Ca3In4O9 (R32) by HSE06 hybrid DFT => formation enthalpy -2.10 eV/atom
Mo2 S4 Te2 W1 (Cm, #8), two-dimensional (2D) nanosheet, layer count 1 by rev-vdW-DF2 (remark: doubtful: it includes the strain energy of another functional's geometry) => formation enthalpy -0.64 eV/atom
MAX-phase Mo2GaC by DFT (PBEsol) => formation enthalpy -0.20 eV/atom
In4 O9 Y2 (Cm, #8) by SevenNet-l3i5 (machine-learned potential) => formation enthalpy -2.16 eV/atom
Ca3 Zn4 (Immm, #71) by PET-MAD-S 1.6 (machine-learned potential) => formation enthalpy -0.27 eV/atom
Co3 Fe5 Ta8 V8 (P422, #89) by r2SCAN meta-GGA => formation enthalpy 0.06 eV/atom
Hf1 Pt3 S8 (C2/m, #12) by r2SCAN meta-GGA (remark: doubtful: it includes the strain energy of another functional's geometry) => formation enthalpy -0.74 eV/atom
Br4 In1 O1 Ta1 (C2, #5) by r2SCAN+rVV10 (remark: doubtful: it includes the strain energy of another functional's geometry) => formation enthalpy -1.58 eV/atom
Bi2 O3 (Pbcn, #60) by DFT (PBEsol) => formation enthalpy -1.23 eV/atom [experimental value: Bi2 O3 (monoclinic, P21/c): formation enthalpy -574 kJ/mol (298 K)]
Nb3 Ru2 Ta1 (Amm2, #38) by MACE-MPA-0 (machine-learned potential) => formation enthalpy -0.21 eV/atom
Ni2 Pt1 Si4 (R-3m, #166) by r2SCAN meta-GGA => formation enthalpy -0.48 eV/atom
Mo2SSeTe2 (C2/m), sheet, 1 layer by r2SCAN meta-GGA (remark: doubtful: it includes the strain energy of another functional's geometry) => formation enthalpy -0.51 eV/atom